Calculations on ScHfAu2Ga2 (P-6m2) with DFT-r2SCAN yield an avg. Bader vol. (Sc) of 11.2 Å3, an avg. Bader vol. (Hf) of 14.9 Å3, an avg. Bader vol. (Au) of 24.7 Å3 and an avg. Bader vol. (Ga) of 16.6 Å3.
With r2SCAN+rVV10, we obtain for C14H8MnN8 (C2/c) an electron band mass of 6.30 m0.
With r2SCAN+rVV10, we obtain for C14H14MnN4O4 (Iba2) an E_f of -0.25 eV/atom.
With r2SCAN+rVV10, we obtain for ReHg2F6 (Cmmm) a density of states at the Fermi level of 0.15 per eV per atom.
Calculations on Ce2CN3Cl (Cmmm) with DFT-HSE06 yield a computed bandgap energy of 2.05 eV.
With DFT-r2SCAN, we obtain for TmTb2Na3S6 (C2/m) a valence-band separation Ev1 − Ev2 of 0.00 eV.
Calculations on Fe2LaSr2O7 (I4/mmm) with r2SCAN+U yield a shear modulus G of 81.5 GPa, a modulus of elasticity of 207 GPa, a Poisson's coefficient ν of 0.27, a density of 5.85 g/cm^3, a bulk modulus of 151 GPa and a universal anisotropy of 0.03.
Calculations on ScCrRh2 (P4/mmm) with DFT-r2SCAN yield a maximum spin moment within an atomic sphere of 3.28 Bohr magnetons.
With DFT-r2SCAN, we obtain for LiRhF5 (C2/c) a formation energy relative to the convex hull of 18 meV per atom, a cohesive energy of the solid of 3.76 eV/atom and a density of 3.89 g/cm^3.
With DFT-r2SCAN, we obtain for SrAg6Sb2 (P4/mmm) a volume-normalised absorption cross-section of a small spherical particle in water over 400–700 nm of 16 μm²/μm³ and a volume-normalised absorption cross-section of a small spherical particle in water over 700–1350 nm of 10 μm²/μm³.
With DFT-r2SCAN, we obtain for Fe3Zn4 (I4/mmm) an avg. Bader vol. (Fe) of 12.5 Å3 and an avg. Bader vol. (Zn) of 13.2 Å3.
Calculations on GeTa3S6 (P63/mcm) with DFT-r2SCAN yield a C11 of 198 GPa, a C12 of 51.7 GPa, a C13 of 24.2 GPa, a C33 of 108 GPa and a C44 of 36.5 GPa.
Calculations on langasite-type Zn3La3SbSi2O14 with DFT-r2SCAN yield a La 5d PDOS per atom integrated over occupied states of 1.1, a lanthanum 5d band centre (filled states only, valence band top at zero) of -2.78 eV, a La 4f PDOS per atom integrated over occupied states of 0.2, a lanthanum 4f band centre (filled states only, valence band top at zero) of -1.90 eV, a Zn 3d PDOS per atom integrated over occupied states of 9.9 and a zinc 3d band centre (filled states only, valence band top at zero) of -3.82 eV.
Calculations on C18H15ClN2O2S (P-1) with r2SCAN+rVV10 yield a valence-band separation Ev1 − Ev2 of 0.01 eV.
Calculations on RuRhBaO6 (P312) with DFT-r2SCAN yield a hydrostatic pressure coefficient of the energy gap of -9.8 meV/GPa, a computed volume deformation potential of the band gap aV of 0.84 eV, a computed slope of the minimum direct gap vs. ln(V/V0) of 0.61 eV, a d ln M/d ln V of 0.64 and a bulk modulus of 85.7 GPa.
With r2SCAN+U, we obtain for Co3Cu3Te2O16 (P1) a C45 of 0.9 GPa, a C46 of 2.2 GPa and a C56 of 2.1 GPa.
With DFT-r2SCAN, we obtain for GaIn2RhSc3Ge2 (Amm2) a Fermi-level DOS projected onto Sc 3d orbitals (per eV per Sc atom) of 0.60, a Fermi-level DOS projected onto Rh 4d orbitals (per eV per Rh atom) of 0.22, a Fermi-level DOS projected onto In 5s orbitals (per eV per In atom) of 0.011, a Fermi-level DOS projected onto In 5p orbitals (per eV per In atom) of 0.16, a Fermi-level DOS projected onto Ga 4s orbitals (per eV per Ga atom) of 0.014 and a Fermi-level DOS projected onto Ga 4p orbitals (per eV per Ga atom) of 0.13.
With DFT-r2SCAN, we obtain for Co2Al (Cmcm) a bulk elastic modulus of 171 GPa.
With DFT-r2SCAN, we obtain for MnNiTe (F-43m) a percentage of solar radiation absorbed by an opaque slab of 55 %, a luminous transmittance of a 10 nm thick film of 24 % and an average interband ε₂ between 800 and 2500 nm of 4.7.
With DFT-r2SCAN, we obtain for GaNi5Sc12 (Immm) an unscreened plasma energy of the conduction electrons of 1.84 eV, a minimum unscreened ħω_p over polarizations of 1.51 eV, an energy of the lowest plasmon mode of 13.36 eV, a plasmonic quality factor −ε1/ε2 at 633 nm of 0.12, a percentage of solar radiation absorbed by an opaque slab of 43 % and a luminous transmittance of a 10 nm thick film of 27 %.
Calculations on HfCu4In (F-43m) with DFT-r2SCAN (remark: metallic, and in good metals electrons carry most of the heat) yield a K/G of 3.12, a longitudinal sound velocity vL of 4.44 km s⁻¹, a speed of sound (transverse waves) of 2.10 km s⁻¹, an average sound speed v_avg of 2.37 km s⁻¹, a Debye temperature (ΘD) of 290 K and a κ_min of 0.81 W m-1 K-1.
With DFT-r2SCAN, we obtain for Co5Si (Cmmm) an E_f of -0.09 eV/atom.
Calculations on RhPTe (P21/c) with DFT-r2SCAN yield a ⟨q_Bader⟩(Rh) of -0.07 e, a ⟨q_Bader⟩(P) of -0.05 e and a ⟨q_Bader⟩(Te) of 0.12 e.
With DFT-r2SCAN, we obtain for Sc4Cu2ZnGa (R-3m) a Ga 4s PDOS per atom integrated over occupied states of 1.3, an EF-referenced center of mass of the occupied Ga 4s partial DOS of -6.60 eV, a Ga 4p PDOS per atom integrated over occupied states of 3.0 and an EF-referenced center of mass of the occupied Ga 4p partial DOS of -2.20 eV.
Calculations on Tl2Ag2PaSe4 (C2/m) with r2SCAN+rVV10 yield an Ag–Se nearest-neighbor distance of 2.66 angstrom, a Pa–Se nearest-neighbor distance of 2.88 angstrom and a Tl–Se nearest-neighbor distance of 3.16 angstrom.
With DFT-r2SCAN, we obtain for Y3Eu (Imm2) a ħω_p of 1.75 eV, an RMS Fermi velocity of 2.55 ×10⁵ m/s, a ρλ of 42.5 ×10⁻¹⁶ Ω m², a plasma frequency along the direction where it is lowest of 0.56 eV, a plasma frequency along the direction where it is highest of 2.29 eV and a ρλ along the most favorable axis of 25.5 ×10⁻¹⁶ Ω m².
With r2SCAN+rVV10, we obtain for InNaGe2Cl8 (P-1) an electron band mass of 2.50 m0.
Calculations on C9H7NO4 (P21) with DFT-HSE06 yield a computed smallest direct gap of 3.32 eV and a computed band gap with SOC of 3.30 eV.
With r2SCAN+rVV10, we obtain for Ce2H2BrCl3 (P3m1) a formation energy relative to the convex hull of 0.0 meV per atom, a cohesive energy of the solid of 4.34 eV/atom and a density of 4.31 g/cm^3.
Calculations on NaMnUSe4 (Imma) with r2SCAN+rVV10 yield a Fermi-level DOS projected onto Mn 3d orbitals (per eV per Mn atom) of 0.30, a Fermi-level DOS projected onto U 6d orbitals (per eV per U atom) of 0.096, a Fermi-level DOS projected onto U 5f orbitals (per eV per U atom) of 1.46 and a Fermi-level DOS projected onto Se 4p orbitals (per eV per Se atom) of 0.22.
With r2SCAN+rVV10, we obtain for C17H14N2O4 (P-1) a volume per atom of 9.0 Å³/atom.
With r2SCAN+U+rVV10, we obtain for TiBr2Cl (Amm2) a Ti–Cl nearest-neighbor distance of 2.44 angstrom and a Ti–Br nearest-neighbor distance of 2.58 angstrom.